{"formula": "Rb2CaSe2O8", "sg": "R-3m, rhombohedral", "case": "at the lattice parameters of Rb2PbSe2O8", "xc": "HSE", "calculated bandgap energy [eV]": 5.9}
{"formula": "tetragonal tungsten bronze K0.6Li0.4NbO3", "sg": "P4/mbm, tetragonal", "case": "(110) plane strained biaxially by +3%", "xc": "HISS", "calculated bandgap energy [eV]": 3.6, "expt.": "unstrained K0.6Li0.4NbO3 (P4bm): band gap 3.2 eV (298 K)"}
{"formula": "Ti5Ga6", "sg": "Cmmm, orthorhombic", "xc": "r²SCAN", "calculated bandgap energy [eV]": 0.0}
{"formula": "Y3NiZn2Al3", "sg": "P-62m, hexagonal", "case": "+2% [0001] uniaxial strain", "xc": "HSE", "calculated bandgap energy [eV]": 0.0}
{"formula": "ZnO (zinc oxide)", "sg": "P3m1, trigonal", "xc": "M08-HX", "calculated bandgap energy [eV]": 5.9, "expt.": "ZnO (wurtzite, P63mc): band gap 3.2 eV"}
{"formula": "C9H8BrNO", "sg": "P-1, triclinic", "case": "under 6 GPa", "xc": "r²SCAN+D3(BJ)", "calculated bandgap energy [eV]": 2.9}
{"formula": "BaSrSeTe", "sg": "R3m", "xc": "TASK", "calculated bandgap energy [eV]": 3.1}
{"formula": "Cs2FeBrF6", "sg": "I4/mmm, tetragonal", "case": "+1.2% [110] uniaxial strain", "xc": "r²SCAN", "calculated bandgap energy [eV]": 1.2}